According to r2SCAN+rVV10, the reaction GaCl(g) → GaCl* (adsorption of a growth species) on clean (2×4)-reconstructed (001) surface of InP with mixed dimers (2.77 nm² cell) (remark: not checked against measurements; a bond of the slab itself opens) has an adsorption energy Ead (more negative means stronger binding) of -1.30 eV.

According to HSE06-D3(BJ) on r2SCAN+rVV10 geometries, one Ar atom on free-standing monolayer h-BN with a four-atom hole (one N and its three neighbours) whose 6 rim atoms are replaced by O (remark: r2SCAN+rVV10 missed its lab check on the few such cases measured) has an adsorption energy at the physisorption minimum (negative for binding) of -0.109 eV.

At the r2SCAN+rVV10 on rescaled rev-vdW-DF2 geometries level, atomic Si on the Al/Ni-terminated NiAl(110) surface (1.4 Si atoms/nm², most stable site) (remark: the same calculation in rev-vdW-DF2 missed its lab check on pure metals) shows an adsorption energy (Si taken from solid Si, negative if exothermic) of 0.31 eV.

At the HSE06-D3//r2SCAN+rVV10 level, AlCl3/α-cristobalite SiO2(101) with 4.9 Cl nm⁻² (coverage 0.61 per nm², intact) (remark: not checked against measurements) shows an E_ads (vs. ½ Al2Cl6) of 0.02 eV.

According to HSE06-D3//r2SCAN+rVV10, AlMe3 adsorbed on bare monoclinic WO3(001) (coverage 0.92 per nm², intact) (remark: not checked against measurements; the gap nearly closes, so it's sensitive to the cell and method; at best metastable, as a reacted form is lower in r2SCAN+rVV10) has an E(adsorbate/surface) − E(surface) − ½E(Al2Me6) of -0.57 eV.

According to rev-vdW-DF2//r2SCAN+rVV10, AlMe2Cl adsorbed on a free monolayer of MoS2 (coverage 0.72 per nm², intact) (remark: not checked against measurements) has an adsorption energy relative to ½ [AlMe2Cl]2 of 0.10 eV.

At the rev-vdW-DF2 on r2SCAN+rVV10 geometries level, an isolated Ar atom on a free-standing pristine graphene sheet (remark: r2SCAN+rVV10 missed its lab check on the few such cases measured) shows an adsorption energy at the physisorption minimum (negative for binding) of -0.096 eV.

According to RPBE-D3//r2SCAN+rVV10, AlCl3 on alpha-Al2O3(0001) bearing 5.1 singly coordinated OH and 5.1 bridging OH per nm² (coverage 0.73 per nm², intact) (remark: not checked against measurements; a bond of the surface opens) has an E_ads (vs. ½ Al2Cl6) of -1.45 eV.

According to r2SCAN+rVV10, AlMe3 adsorbed on GaN(0001), with NH2 on three in four of the top Ga atoms and NH3 on the rest (coverage 0.95 per nm², intact) (remark: not checked against measurements; the slab has an unscreened polarization field) has an E(adsorbate/surface) − E(surface) − ½E(Al2Me6) of -0.59 eV.

According to r2SCAN+rVV10, AlMe2Cl adsorbed on TiN(111), with a full layer of O in the places of the next N, and H on one O in three (coverage 1.08 per nm², intact) (remark: not checked against measurements; an idealized termination) has an adsorption energy relative to ½ [AlMe2Cl]2 of -1.26 eV.

According to RPBE-D3(0) on r2SCAN+rVV10 geometries, a free-standing h-BN monolayer with one H2O molecule on it and a four-atom pore (one N and its three neighbours removed) whose 6 edge atoms are replaced by O (remark: r2SCAN+rVV10 missed its lab check on the few such cases measured) has an adsorption energy at the physisorption minimum (negative for binding) of -0.390 eV.

According to ωB97M-V//r2SCAN+rVV10, AlMe2Cl adsorbed on Ge(100)-(2×1), with one OH and one H on each dimer, and every OH on the same side of the row (coverage 0.78 per nm², intact) (remark: not checked against measurements) has an adsorption energy relative to ½ [AlMe2Cl]2 of -1.26 eV.